Q: What does DFT (r2SCAN) give for Si-substituted GaN (P63mc, Ga-site dopant fraction 2.08%, dopant density 9.2×10²⁰ cm⁻³) (periodic dopants in charge state q = 0, undoped lattice parameters from r2SCAN) (remark: the same calculation in HSE06 missed its lab check)?
A: The spin–orbit coupling (SOC) correction to the optical mass for rigid-band filling of the pure host to the same electron density is 0.0 %.

Q: What does ωB97X-D3(BJ) give for gaseous ScCp3⁺ (doublet, cation of: tris(cyclopentadienyl)scandium)?
A: The shortest center-to-ligand Sc-C distance is 2.502 Å, the longest center-to-ligand Sc–C distance is 2.534 Å and the angle at Sc between the Cp ring centers is 120 °.

Task: estimate the ωB97X-D3(BJ) result for gaseous RuFCl2⁻ (quintet, anion of: dichlorofluororuthenium).
Answer: Ru partial atomic charge (Hirshfeld) 0.33 e, F partial atomic charge (Hirshfeld) -0.43 e, Hirshfeld partial charge on each chlorine atom -0.45 e, Hirshfeld N_α − N_β for the Ru atom 3.35, Hirshfeld N_α − N_β for the F atom 0.21 and Hirshfeld spin population on each Cl atom 0.22

Q: What does PBE0-D3(BJ)//ωB97X-D3(BJ) give for the gas-phase DEA reaction GeCl3(OCH2CF3) + e⁻ → GeCl2(OCH2CF3) + Cl⁻ (remark: not checked against measurements)?
A: The E_th (thermochemical, 0 K) is 0.22 eV.

Task: estimate the DD-PBE0 on HSE06 geometries result for Fe_Ti in anatase TiO2 (charge -1, spin 5/2, about D2d symmetry, nucleus: Ti with 6 O at 1.87 to 1.99 Å, 3.75 Å from the atom with the most spin, mean of 4 alike) (remark: hardly checked against measurements for such a metal).
Answer: ⁴⁷Ti isotropic hyperfine coupling constant -0.63 MHz and ⁴⁷Ti anisotropic hyperfine coupling b (A∥ = a + 2b) -0.20 MHz

Task: estimate the r2SCAN+rVV10 result for the etch step *PtBr + *Br → PtBr2(g) (the Pt is an adatom, and takes Br from the terrace) on Pt(111) with a terrace Br coverage of 3.7 nm⁻² (1.07 nm² slab cell) (remark: not checked against measurements; its electronic state is in doubt).
Answer: reaction energy to the adsorbed product in its lowest form found -0.55 eV

Task: estimate the ωB97M-V//PBE0-D3(BJ) result for the gas-phase reaction Mg(iPr)2 → MgH(iPr) + propene (remark: not checked against measurements).
Answer: ΔH(298 K) of reaction 70.0 kJ mol⁻¹, Δ_rG (298 K, 1 bar) 23 kJ mol⁻¹, Δ_rG (500 K, 1 bar) -11 kJ mol⁻¹ and Δ_rG (700 K, 1 bar) -46 kJ mol⁻¹

Task: estimate the LAK + Landauer transport result for P-for-Si substitution at the (110) twin boundary of MnP-structure NiSi (1.47 at/nm² of solute) (remark: the same calculation in r2SCAN missed its lab check on pure metals' clean boundaries; may not be converged).
Answer: solute-induced increase in specific grain boundary resistance 0 fΩ m², ASR (area-specific resistance) 1.19 fΩ m², mean electron reflection probability 41.6 % and ballistic Landauer conductance per unit area 0.3496 ×10¹⁵ S/m²